Calculations on A15 Nb3Sn in No. 223 with LAK (remark: doubtful: the average over energy may be far from the value at the Fermi level itself, and can even change the other way) yield a D(E) averaged from about 0.4 eV below to about 0.4 eV above EF of 1.071 states/eV per atom. With r²SCAN, we obtain for Cr4Mo3WN8 in No. 164 (remark: doubtful) a D(E) averaged from about 0.4 eV below to about 0.4 eV above EF of 0.631 states/eV per atom. With r²SCAN, we obtain for a neutral carbon vacancy (next to 3 Hf and 3 Ta) in HfTaNbC3 in No. 156 (24-atom host supercell) a D(E) averaged from about 0.4 eV below to about 0.4 eV above EF of 0.298 states/eV per atom. With PBE+D3(BJ), we obtain for a neutral W vacancy (site 1 of 2) in NbW2MoS8 in P3m1 (36-atom cell) a D(E) averaged from about 0.4 eV below to about 0.4 eV above EF of 0.240 states/eV per atom. With DFT-LDA, we obtain for a gallium-for-germanium substitution (site 1 of 4) in CoPd2NiGe4 in No. 6 (with 25% gallium) a D(E) averaged from about 0.4 eV below to about 0.4 eV above EF of 0.374 states/eV per atom. Calculations on Ni4AgZn5 in No. 123 with DFT-LDA yield a D(E) averaged from about 0.4 eV below to about 0.4 eV above EF of 0.387 states/eV per atom. With TPSS, we obtain for Ti6CN5 in No. 10 a D(E) averaged from about 0.4 eV below to about 0.4 eV above EF of 0.390 states/eV per atom. Calculations on a neutral gallium-on-arsenic antisite defect (next to 3 Ga and 1 In) in InGa2SbAs2 in No. 156 (24-atom host supercell) with DFT-LDA yield a D(E) averaged from about 0.4 eV below to about 0.4 eV above EF of 0.236 states/eV per atom. Calculations on AlGa3 in No. 221 with revPBE yield a D(E) averaged from about 0.4 eV below to about 0.4 eV above EF of 0.396 states/eV per atom. Calculations on the neutral cobalt self-interstitial in CoCuSi4 in No. 166 (24-atom host supercell) with DFT-LDA yield a D(E) averaged from about 0.4 eV below to about 0.4 eV above EF of 0.282 states/eV per atom. Calculations on Mn substituting for Mo in TaMo in Cmmm (25% Mn) with r²SCAN yield a D(E) averaged from about 0.4 eV below to about 0.4 eV above EF of 0.639 states/eV per atom. Calculations on WVS4 in Amm2 (under -3% of biaxial strain in the (10-10) plane) with DFT-LDA yield a D(E) averaged from about 0.4 eV below to about 0.4 eV above EF of 0.391 states/eV per atom and a maximum spin magnetic moment on a single atom of 0.000 μB. Calculations on a neutral nickel-on-platinum antisite defect in IrPtNi2Si4 in No. 6 (32-atom host supercell) with r²SCAN yield a D(E) averaged from about 0.4 eV below to about 0.4 eV above EF of 0.249 states/eV per atom. Calculations on a neutral hafnium vacancy in ScHf2C3 in No. 164 (24-atom host supercell) with GGA-PBE yield a D(E) averaged from about 0.4 eV below to about 0.4 eV above EF of 0.462 states/eV per atom. With GGA-PBEsol, we obtain for a manganese-for-nickel substitution in Cu3Au-type NiPt3 (1/8 substitution) a D(E) averaged from about 0.4 eV below to about 0.4 eV above EF of 1.396 states/eV per atom, a spin polarisation in the vicinity of the Fermi level of -20.76 % and a maximum spin magnetic moment on a single atom of 3.506 μB. With GGA-PBEsol, we obtain for a lithium-for-calcium substitution in Ca2NiH4 in No. 65 (1/8 substitution) a D(E) averaged from about 0.4 eV below to about 0.4 eV above EF of 0.279 states/eV per atom.